Simulation summary

Crystal  Symmetry  Case  Functional  Remark  Result  experiment
YScCu₂O₄  P3̄m1  substitutional chlorine impurity at the oxygen site (Cl_O) (site 2 of 2), 1 in every 16 substituted  r2SCAN meta-GGA  -  a-axis lattice constant 3.431 Å; lattice parameter c 11.26 Å; average distance from the dopant site to its nearest neighbor 2.212 Å; relative change in volume per atom 2.119 %  -
PbTe₂  Pa3̄  -  DFT (PBEsol)  -  E_form -0.15 eV per atom  -
PdNi₃GeSi₃  R3  -  WC  doubtful: the average over energy may be far from the value at the Fermi level itself, and can even change the other way  density of electronic states g(E) within roughly 0.4 eV on either side of the Fermi level 0.401 states/eV per atom  -
purple plague (AuAl₂)  -  substitutional silver impurity at the gold site (Ag_Au), 1 in every 8 substituted  WC  doubtful: it includes the strain energy of another functional's geometry  substitution energy E_sub 1.29 eV  -
Pd2Te3  R-3  -  HSE06 hybrid DFT  -  density of electronic states g(E) within roughly 0.2 eV on either side of the Fermi level 0.474 states/eV per atom  -
HfSn₄S₆Se₄  P3m1  neutral vacant sulfur site (Vac_S) (site 4 of 6), 45-atom supercell, referenced to the pure elements  optB88-vdW  doubtful: it includes the strain energy of another functional's geometry  E_form 1.29 eV  -
ScNiP(001)  Pnma  d_slab = 10.5 Å  WC  doubtful  work function φ 2.43 eV  -
Sr₄AuN₂I  R3̄m  substitutional selenium impurity at the iodine site (Se_I), 1 in every 4 substituted  r2SCAN+D4  doubtful: it includes the strain energy of another functional's geometry  substitution energy E_sub 1.22 eV  -
GaVO4  C2/m  (001) surface, 6.2 Å film  optB88-vdW  -  electron affinity 4.65 eV  -
GaAl2Sb3  Cc  B substituting for Ga, 1 in 6  DSH  -  theoretical width of the largest electronic gap close to E_F 1.445 eV; theoretical gap between the highest occupied and lowest unoccupied levels 1.445 eV  -
NbPd₉Ag₂  P4/mmm  -  HSEsol  -  density of electronic states g(E) within roughly 0.4 eV on either side of the Fermi level 0.503 states/eV per atom  -
Ga₂Te₅  Cmc2₁  -  r2SCAN+D3(BJ)  -  hole conductivity effective mass (directional harmonic mean) 0.500 m_e  -
ZnSe(001)  P4₂/mnm  d_slab = 12.0 Å  HSEsol  -  theoretical energy band gap 2.82 eV  bulk ZnSe (zincblende, F-43m): band gap 2.7 eV (298 K)
LiBeN  P21/c  (001) surface, 4.7 Å film  DFT (PBEsol)  -  ionization potential (IP) 5.00 eV  -
BaCoO₃(100)  Cmcm  d_slab = 5.7 Å  HSE06 hybrid DFT  -  electron affinity 2.66 eV  -
Co3NiB4  Pm  -  rev-vdW-DF2  -  density of electronic states g(E) within roughly 0.4 eV on either side of the Fermi level 0.398 states/eV per atom  -
RbHoS2  R-3m  -  r2SCAN meta-GGA  not the ground state  E_form -2.22 eV per atom  -
SrPbSe₂  P4/mmm  -  DFT (PBEsol)  -  E_form -1.32 eV per atom  -
CaPd₃Au₂  R3̄m  -  AM05  -  density of electronic states g(E) within roughly 0.4 eV on either side of the Fermi level 0.530 states/eV per atom  -
Heusler MnCo₂Sn  -  substitutional magnesium impurity at the tin site (Mg_Sn), 1 in every 8 substituted  MACE-MPA-0 (machine-learned potential)  -  substitution energy E_sub 0.69 eV  -
Pt₅Al  Cmmm  -  rev-vdW-DF2  -  density of electronic states g(E) within roughly 0.4 eV on either side of the Fermi level 0.724 states/eV per atom  -
Al₂TeSe₄  I4/m  -  PET-OMAD-S (machine-learned potential)  -  E_form -0.59 eV per atom  -
ZnO  P3m1  neutral Zn vacancy (site 1 of 6), 36-atom cell, O-rich  rev-vdW-DF2  doubtful: it includes the strain energy of another functional's geometry  E_form 2.43 eV  -
K₂Cd₃SnP₄  Cm  -  HISS  -  conduction-band effective mass 0.13 m_e  -